First-principles data

Crystal & System & Functional & Remark & Result \\
\hline
O vacancy with added 2 H near the interface of amorphous Al2O3 on ZnO(11-20) & 0.5 Å into the ZnO from interface 1 & HSE06 hybrid DFT & one site in one model & net spin moment (charge state +1) 1 μB; largest Hirshfeld spin of one atom, on H (charge state +1) 0.21 μB \\
H-terminated diamond(100)-(2×1) with one H per dimer atom & etch step (*C)2(*CH)CH + Cl(g) → (*C)2(*CH)C• + HCl(g) (Cl• taking H), 1.01 nm² cell & HSE06-D3(BJ)//r²SCAN+rVV10 & not checked against measurements; the gas has taken charge in one state, which semilocal DFT tends to put too low; without the halogen atom's spin-orbit coupling & adsorption energy before reaction (negative if bound) -0.65 eV \\
initially bare Cu(111), then modified (added O: 6.1 per nm²) & recoil ejection of Cu from the surface, kick along the outward normal to the Cu atom, which has 9 Cu-Cu and 1 Cu-O bonds to the surface and lies 1.13 Å below the highest atom, 0.66 nm² cell at 0 K & r²SCAN molecular dynamics & not checked against measurements & outward kinetic energy left to the Cu once it has escaped (estimated after a recoil of 7.139 eV) 0.37 eV; outward kinetic energy left to the Cu once it has escaped (estimated after a recoil of 7.497 eV) 1.01 eV \\
reaction AlH(CH3)2* → AlH(CH3)* + CH3* on Al/Sc-terminated Al3Sc(111) precovered with 2.5 Me-amd per nm² & 2.03 nm² cell, Me-amd: N,N'-dimethylacetamidinate & optB88-vdW//rev-vdW-DF2 & this method puts whole depositions too far uphill & reaction energy (each species adsorbed separately) 0.15 eV \\